DFT results

[DFT (r2SCAN)] trigonal molybdenum carbide Mo2C (P-31m): formation energy from the elements = -0.11 eV atom⁻¹; vs measured: Mo2C (phase not stated): formation enthalpy = -45.56 kJ/mol (298 K)
[DFT (r2SCAN)] CaNi4B (P6/mmm): D_calc = 6.48 g cm⁻³, energy above the convex hull of competing phases = -6 meV per atom, cohesion energy = 4.76 eV atom⁻¹, total DOS at the Fermi energy = 0.52 per eV per atom
[a learned potential] tetragonal TiPt2Cu intermetallic (I4/mmm), pair: Cu Ti: lowest two-atom swap energy from a machine-learned potential (MLIP-relaxed cells, no DFT relaxation) = 1.55 eV, lowest alternative site-ordering energy with the crystal as zero, by MLIP on cells optimised with the MLIP and not DFT (smallest cells, or any cell when clearly below zero) = 40 meV per atom
[DFT (r2SCAN)] NbSi (Cmcm), dilute V solute: enthalpy of solution of V = -0.46 eV, enthalpy of dissolution per V atom at saturation = 0.51 eV, change in supercell volume due to one V atom = -3.1 Å³
[DFT-PBEsol] TiGe (Pnma): rigidity modulus = 80 GPa, E = 202 GPa
[DFT (r2SCAN)] (111) tetragonal calcium tin selenide CaSnSe2 surface (P4/mmm): specific surface energy = 0.42 J/m2
[r2SCAN+U] orthorhombic potassium iron fluoride KFeF4 (Cmcm): rigidity modulus = 26 GPa, E = 65 GPa
[DFT (r2SCAN)] Sr2TcO4 (I4/mmm): theoretical smallest direct band-gap energy Eg,dir = 1.91 eV, theoretical E_gap with SO coupling = 1.47 eV
[BEEF-vdW, on RPBE's structures] half-Heusler TiPdSn (F-43m), (110) surface, slab: large: BEEF-vdW-computed energy of adsorption for CO = -1.57 eV
[DFT (r2SCAN)] trigonal zirconium molybdenum oxide ZrMo2O8 (P-3m1): rigidity modulus = 13 GPa, E = 34 GPa
[DFT (r2SCAN)] (001) tetragonal barium tin phosphide BaSnP surface (P4/nmm): specific surface energy = 0.33 J/m2
[an optimally tuned hybrid (PBE-based, with a spin-orbit correction)] t-LaVO4: theoretical lowest direct band gap minus fundamental band gap from the optimally tuned hybrid = 0.03 eV
[DFT (r2SCAN)] tetragonal strontium bismuth oxide Sr5Bi3O (I4/mcm): volume = 33.7 Å3/atom
[DFT (r2SCAN)] Li2CdGeS4 (Pmn21), (230) surface: specific surface energy = 0.34 J/m2
[r2SCAN+D4] orthorhombic niobium telluride NbTe5 (Cmcm): sliding energy barrier = 3.36 meV/Å^2, energy barrier for interlayer sliding at the more resistant gap if two exist = 3.36 meV/Å^2
[DFT (r2SCAN)] hexagonal strontium iridium silicide SrIr6Si4 (P-6m2): formation energy from the elements = -0.77 eV atom⁻¹